1. Ni2GeO4 (space group Fd-3m): the spin-polarised Bethe-Salpeter equation (on G0W0's levels from HSE06) energy of the lowest d-d exciton by the Bethe-Salpeter equation 0.94 eV
2. MnVO4 (space group Imma): the spin-polarised Bethe-Salpeter equation (on G0W0's levels from HSE06) energy of the lowest d-d exciton by the Bethe-Salpeter equation 1.83 eV